DFT results

## monoclinic HfZrO4 in Pc, no. 7, +0.5% biaxial strain in the (001) plane
HSE06 results
calculated direct gap Eg,dir: 5.826 eV

## tetragonal LaTeF in P4/nmm, no. 129
HSE06 results
calculated direct gap Eg,dir: 1.343 eV

## trigonal InAlSb2 in P3m1, no. 156
HSE06 results
calculated direct gap Eg,dir: 0.955 eV

## MgAl2Se4 in I-42m
GAM results
calculated direct gap Eg,dir: 1.988 eV